Tl2SnCd2Te4 (space group No. 12), lattice fixed to that of Tl2SnZn2Te4 by HSE -> computed VBM–CBM gap 0.75 eV
SrCoO6I (space group P312), on the lattice of SrRhO6I by rMGGAC (remark: doubtful: the result may owe much to the strain of another method's geometry) -> computed lowest direct band-gap energy E_dir 2.456 eV
ZrTaMo2Ge2 (space group No. 99) by GGA-PBEsol -> density of states within about 0.2 eV of the Fermi energy 0.678 states/eV per atom
LiTl2AlCl6 (space group No. 225) by GGA-PBEsol (remark: doubtful) -> hole effective mass (harmonic mean over directions) 1.111 m0
Al2Sc3N5 (space group No. 12) by r²SCAN -> hole effective mass (harmonic mean over directions) 0.444 m0
A15 V3Ga by SevenNet-0 (machine-learned potential) -> average volume per atom 13.7 A^3/atom
Cd2Hg3Te5 (space group No. 160), -3% (0001) biaxial strain, out-of-plane dimension fixed by N12 -> elastic strain energy 20.09 meV atom⁻¹, mean in-plane stress σ∥ (positive = tensile) -3.092 GPa
FeCo2Sn4 (space group No. 139) by r²SCAN (remark: doubtful) -> elastic tensor component C44 17.42 GPa, Poisson's ratio from the Hill-averaged bulk and shear moduli 0.400, longitudinal wave velocity of the polycrystalline aggregate 3.735 km/s, shear sound speed (polycrystalline) 1.526 km/s, Debye temperature derived from elastic moduli 198.4 K
Cu5In (space group C2/m), +3% biaxial strain in the (001) plane, other dimensions held by HSE -> density of states within about 0.2 eV of the Fermi energy 0.249 states/eV per atom, elastic strain energy 17.79 meV atom⁻¹, mean in-plane stress σ∥ (positive = tensile) 6.444 GPa
MnAl5 (space group No. 189) by GGA-PBEsol -> modulus of rigidity (Hill average) 64.33 GPa, Young's modulus (Voigt–Reuss–Hill average) 163.9 GPa, elastic tensor component C11 211.3 GPa, elastic tensor component C12 96.60 GPa, elastic tensor component C13 64.33 GPa, elastic tensor component C33 215.2 GPa
YZrZn4 (space group No. 216), lattice fixed to that of YZrAl4 by HSE -> computed VBM–CBM gap 0.00 eV
ScNbP2 (space group No. 160) by optPBE-vdW -> density of states within about 0.2 eV of the Fermi energy 0.090 states/eV per atom
Zn2CdTe3 (space group No. 36) by PET-MAD-S 1.6+D3(BJ) (machine-learned potential) -> E_form -0.55 eV atom⁻¹
LaPtAuIn (space group No. 160) by r2SCAN-L -> average volume per atom 23.5 A^3/atom
LiTlS (space group No. 156) by DFT-LDA -> hole effective mass (harmonic mean over directions) 0.364 m0
NaSrRhF6 (space group No. 149) by GGA-PBEsol -> static εr 7.0